First-principles data

| Crystal | Space group | Case | Theory | Combined contribution of all gallium atoms to the net spin magnetisation [electrons] | Combined contribution of all nitrogen atoms to the net spin magnetisation [electrons] | Combined contribution of all palladium atoms to the net spin magnetisation [electrons] |
|---|---|---|---|---|---|---|
| wurtzite GaN | P63mc | Pd on Ga's site, charge -1, spin 1, about Cs symmetry | hybrid DFT (HSE06) | 0.05 | 0.74 | 1.21 |